When Ni5Co5HfCa in Cmm2 (-1.2% uniaxial strain along [010]) is calculated with PET-OMat-S (machine-learned potential), the total energy per atom referenced to zero strain is 0.984 meV per atom and the axial stress under uniaxial loading (tensile positive) is -2.044 GPa. When Si$_{11}$C in Cm, No. 8 (strained +3% in shear between [010] and [001]) is calculated with MEAM (force field), the total energy per atom referenced to zero strain is 2.829 meV per atom and the shear stress is 1.655 GPa.